crystal  case  functional  remark  log10 of the rate constant in s⁻¹ (200 °C)  log10 of the rate constant in s⁻¹ (300 °C)  log10 of the rate constant in s⁻¹ (400 °C)
diffusion of subsurface O toward the Si/Ti-terminated TiSi(210) surface  axes b < c < a, the most weakly bound atom of an adsorbed layer of 10.3 O atoms/nm² (10 per cell), with the others left on the surface, from its most stable site 2.15 to 4.3 Å deep to that up to 2.15 Å deep  RPBE + harmonic transition-state theory on rescaled rev-vdW-DF2 geometries and vibrations  not checked against measurements  5.8  7.0  7.9